Calculated properties

intermetallic SrPt2ZnMg in I-4m2; PET-OMAD-S (machine-learned potential); elastic stiffness c44: 30.75 GPa; polycrystalline Poisson's ratio ν (Hill average): 0.353; aggregate compressional wave velocity VP: 3.628 km s⁻¹; vt (polycrystal): 1.728 km s⁻¹; ΘD (elastic): 213.0 K
intermetallic LaYAgZn in F-43m; SOGGA; elastic stiffness c44: 34.26 GPa; polycrystalline Poisson's ratio ν (Hill average): 0.329; aggregate compressional wave velocity VP: 3.706 km s⁻¹; vt (polycrystal): 1.869 km s⁻¹; ΘD (elastic): 216.0 K